DFT results

crystal  case  method  remark  transition level above valence band of Ge (+1/-1) [eV]
interstitial H near the interface of GeO2 on Ge(110)  5.6 Å into the amorphous GeO2 from interface 2, bonded to 1 O at charge +1, bonded to 1 O at charge -1  HISS  one site in one model; its rebonding leaves an atom further out short of a bond; the H stays a proton, with its electrons on the stack's own atoms; the same calculation in HSE06 missed its lab check  0.80